First-principles data

Q: What does r2SCAN give for Nb2PdSe6 (space group C2/m)?
A: The heat of formation is -0.81 eV/atom.

Q: What does the RPA on the volume (on r2SCAN's orbitals) give for La2PbH2 (space group I4/mmm)?
A: The RPA equilibrium volume is 20.31 Å³ per atom.